## PdCu2Ga [P4/mmm]
r2SCAN results
DOS within ~0.2 eV of EF: 0.409 states/eV per atom
⟨vF⟩: 6.798 10⁵ m/s

## TiNbGe [Pmm2]
r2SCAN results
DOS within ~0.2 eV of EF: 0.517 states/eV per atom
orientationally averaged ρλ figure of merit: 17.87 10⁻¹⁶ Ω m²

## PdCu [P-6m2]
HSE03 results
DOS within ~0.2 eV of EF: 0.356 states/eV per atom
⟨vF⟩: 7.693 10⁵ m/s

## Ga3AsBi2 [I-4m2]
r2SCAN results
DOS within ~0.2 eV of EF: 0.037 states/eV per atom

## AgZrTa [Cmme]
HSE06 results
DOS within ~0.2 eV of EF: 0.820 states/eV per atom

## YNi3Cu2 [P6/mmm], +1.5% biaxial strain parallel to (0001), zero out-of-plane strain
LDA results
DOS within ~0.2 eV of EF: 0.706 states/eV per atom

## NiAlSn [F-43m]
PBEsol results
DOS within ~0.2 eV of EF: 0.330 states/eV per atom
⟨vF⟩: 9.682 10⁵ m/s
Voigt–Reuss–Hill shear modulus: 54.43 GPa
Young's modulus (Voigt–Reuss–Hill average): 141.3 GPa
single-crystal elastic constant C11: 189.3 GPa
single-crystal elastic constant C12: 79.95 GPa

## 1T-PdS2, with the lattice vectors of PdSe2
rVV10 results
DOS within ~0.2 eV of EF: 0.368 states/eV per atom
⟨vF⟩: 3.242 10⁵ m/s

## La2Rh [R-3m]
LDA results
DOS within ~0.2 eV of EF: 1.048 states/eV per atom
⟨vF⟩: 3.796 10⁵ m/s

## Nb3W5 [Im-3m]
HSE06 results
DOS within ~0.2 eV of EF: 0.344 states/eV per atom

## Nb3Ti2Mo4 [P-3m1]
MS-PBEl results
remark: doubtful
DOS within ~0.2 eV of EF: 1.020 states/eV per atom

## V2CuS4 [Imm2], external pressure of 10 GPa
OFR2 results
DOS within ~0.2 eV of EF: 0.599 states/eV per atom

## TiWCu [P4/nmm]
LDA results
DOS within ~0.2 eV of EF: 0.537 states/eV per atom

## Hf4AsSnN2 [P-6m2]
WC results
DOS within ~0.2 eV of EF: 0.296 states/eV per atom

## Mo4AlC2As [P-6m2], with the lattice vectors of Nb4AlC2As
HISS+SOC results
DOS within ~0.2 eV of EF: 0.523 states/eV per atom

## Zr3Ir2AgAl3 [P-62m]
r2SCAN results
DOS within ~0.2 eV of EF: 0.247 states/eV per atom